Simulation summary

the PtIn2(111)/tungsten disilicide (110) interface was studied in r²SCAN+rVV10, where its ideal work of separation (W_sep) equals 1.96 J m⁻², its minimum interfacial distance equals 2.59 Å and its Φ(PtIn2) − Φ(WSi2) equals -0.05 eV.